compound; system; functional; remark; shift of the vacuum level by the adsorbate (relative to the adsorbate-free surface) [eV]
(101) surface of α-cristobalite SiO2 with a single-silanol density of 4.9 nm⁻²; adsorbed product of the step O-AlMe2* + H → O-AlMe(CH2)* + H2 (earlier: AlMe3 monomer binds at O-H and loses Me as CH4), adsorbate coverage of 0.61 per nm²; r2SCAN on r2SCAN+rVV10 geometries; the product may have lower forms; -0.02